First-principles data

compound, space group, case, theory, remark, result
CoCu, P-6m2, "(11-20) slab, 6.1 Å film", PBEsol, doubtful, spin polarisation near the Fermi level -71.56 %
GeSSe, P3m1, "two-dimensional structure, 1 layer", PBE+D3(BJ), -, energy of formation -0.17 eV per atom
Y₂Sc₅N₇, C2/m, -, PBE, -, volume 12.5 Å³ per atom
AgFeAs, P4/nmm, "(001) surface, 12.0 Å film", PBEsol, doubtful, density of states within about 0.2 eV of the Fermi level 0.495 states/eV per atom
Au, -, "(111) slab, 7.1 Å film", PBE+SOC, -, density of states within about 0.2 eV of the Fermi level 0.328 states/eV per atom
Al₃As₂Sb, P3m1, "Ge replacing Sb, 1 in 4", PBEsol, doubtful, net spin moment of the cell 0.499 μB; largest spin moment on one atom 0.070 μB
ordered Mg₀.₅Zn₀.₅Se, R-3m, -, r²SCAN, -, lattice constant a 3.818 Å; lattice constant c 18.68 Å
ZnS, R3m, "Ag replacing Zn (site 3 of 4), 1 in 16", PBE, "doubtful: the moment doesn't fit the electron count, so bands are partly filled on this k-mesh", net spin moment of the cell 0.555 μB; largest spin moment on one atom 0.113 μB